DFT results

| compound | case | method | remark | result |
|---|---|---|---|---|
| aqueous-phase H2O2 oxidation of the Ge-H bond in the GeH(GeH3)2-H cluster model of Ge | one-step oxidation, [etchant] = 1 M, 3 extra explicit H2O | ωB97M-V/SMD//B3LYP-D4 | this method missed its lab check; probably too high, as this functional overestimates saddles with a long O-O bond | electronic energy of the transition state relative to the separated reactants (Ge-O forms, H-O forms, Ge-H breaks, O-O breaks and 4 H transfers) 116.4 kJ/mol |
| the aqueous cleavage of the Si-Cl bond of SiH(SiH3)2-Cl (a cluster model of silicon after a halogen's etch) by OH⁻ | 3 further explicit waters, etchant at 1 mol/L, direct path with no adduct | ωB97M-V/SMD//B3LYP-D4 | this method missed its lab check; no saddle was found, so a constrained structure stands in for it | electronic energy of the transition state relative to the separated reactants (Si-O forms, Si-Cl breaks and H transfer) -25.5 kJ/mol |
| wet-chemical oxidation by aqueous HO2⁻ of the Ge-H bond in GeH(GeH3)2-H (cluster model for germanium) | one-step oxidation, [etchant] = 1 M, 3 extra explicit H2O | ωB97M-V/SMD//B3LYP-D4 | this method missed its lab check; probably too high, as this functional overestimates saddles with a long O-O bond | electronic energy of the transition state relative to the separated reactants (Ge-O forms, H-O forms, Ge-H breaks and O-O breaks) 88.5 kJ/mol |